Computed values

At the r2SCAN level, Ge3 Mn3 V2 (P63/mcm, hexagonal) shows a B0 of 120 GPa.
According to r²SCAN+rVV10, Cd3 Li2 Te4 (P-43m, cubic) (remark: without LO-TO splitting) has a top zone-centre optical mode of 292 cm^-1.
According to HSE06, As2 I12 Mg3 (P622, hexagonal) has a total magnetic moment per atom of 0.00 Bohr magnetons per atom.
At the r²SCAN+rVV10 level, the (001) surface of Cs2TlAs4P3 (Cc) shows a surface formation energy of 0.24 J m-2.